LiRhInAl intermetallic in F-43m, No. 216 by r²SCAN -> average volume per atom 15 A^3/atom